First-principles data

Compound & Symmetry & System & Method & Volume [Å³/atom] \\
\hline
Ra2LaMoO6 & Fm-3m, no. 225 & -0.5% (001) biaxial strain & DFT-PBEsol & 16.0 \\
Na3ClF2 & P-3m1, no. 164 & - & DFT (LDA) & 14.3 \\